[r²SCAN] amorphous InGaZnO4 quenched at 270 K/ps, In atom (neighbours O at 2.02, 2.03, 2.04 and 2.06 Å; nearest metal In at 3.14 Å; 2.27 Å from the defect) at an O vacancy (charge +2; the missing O was bonded to 2 In, 1 Ga and 1 Zn; nearest metals In at 2.3 Å, Zn at 2.5 Å, In at 3.0 Å, Ga at 3.3 Å and Ga at 3.4 Å) (remark: not checked against measurements; a learned potential made the glass; includes a lasting rearrangement of the glass; without the cell's charged background, about 0.2 eV higher per unit of positive charge; with the core hole its sign may differ): initial-state In 1s core-level shift (CLS) from the mean In binding energy in the defect-free film = 0.61 eV, initial-state In 1s core-level shift (CLS) from the same atom's binding energy in the pristine structure = 0.57 eV